crystal & symmetry & system & theory & calculated minimum direct band gap [eV] \\
\hline
Ba3HfZr2O9 & Cmmm & biaxially strained by +3% in the (001) plane & LAK & 3.978 \\
SnSi3S8 & C2 & sheared by +1.8% between the [010] and [001] axes & HSE06 & 3.356 \\